We ran ωB97M(2) with measured sublimation enthalpies on the reaction Ru(hfac)2(CO)2(g) + BH3(g) → Ru(s) + BH2OC(CF3)(CHC(CF3)(O))(g) + Hhfac(g) + 2 CO(g) (Hhfac: hexafluoroacetylacetone (enol), hfac: hexafluoroacetylacetonate) (remark: the same calculation in ωB97M-V missed its lab check) and found that its enthalpy change of the reaction at 298 K is 0.11 eV.